| crystal | symmetry | theory | remark | result |
|---|---|---|---|---|
| Sc2AlB6(041) slab | Pbam, No. 55 | DFT-r2SCAN | - | surface energy 2.30 J/m2 |
| HfNb2Mo | Immm, No. 71 | r²SCAN+rVV10, for the best-conducting or the mean polarisation | above a zero of ε1 at 2.25 eV that is too damped to count | energy of the lowest plasmon for the best-conducting or the mean polarisation 10.53 eV |
| ScPtZn | Cmcm, No. 63 | the Boltzmann equation for a metal (r²SCAN, scaled by Ziman's formula, with PBEsol's spin-orbit correction) | - | phonon-limited resistivity at 77 K by Ziman's formula in r2SCAN, with any correction for spin-orbit coupling 3.00 μΩ cm |
| Sc2CoCuSn2 | P-4m2, No. 115 | DFT-r2SCAN | - | volume 20.0 Å³/atom |